First-principles data

According to GGA-PBEsol, monoclinic Cd₃PBrI₂ (Pm) ([010] axis strained uniaxially by -1.5%) has a calculated direct band gap of 1.142 eV.
According to r²SCAN, Al2PSb (R3m) (-4.5% biaxial strain in the (10-10) plane) has a calculated direct band gap of 0.405 eV.
At the HSE level, orthorhombic Ra₃SrO₄ (Cmmm) shows a calculated direct band gap of 3.083 eV.
At the MN15 level, cubic LaSc₃N₄ (P-43m) (constrained to the YSc₃N₄ lattice) shows a calculated direct band gap of 4.620 eV.
At the HSE level, monoclinic ScY₂AlO₆ (C2/m) shows a calculated direct band gap of 5.891 eV and a reciprocal of the direction-averaged inverse hole effective mass of 1.040 m₀.
At the r2SCANh level, trigonal InGaPAs (P3m1) shows a calculated direct band gap of 0.940 eV.
At the sX-LDA level, rhombohedral SrCdSSe (R3m) shows a calculated direct band gap of 2.308 eV.
According to HISS, PoCl (C2/m) (+0.75% biaxial strain in the (001) plane) has a calculated direct band gap of 1.275 eV.